First-principles data

Within DFT-HSE06, Pb4S3Se [P21/m, No. 11] is found to have a minimum distance between any two atoms of 2.958 Å.

The (010) surface of Cd2HgO3 [Imm2] (5.4 Å film) was studied in DFT-r2SCAN (remark: doubtful), where its minimum distance between any two atoms equals 2.073 Å.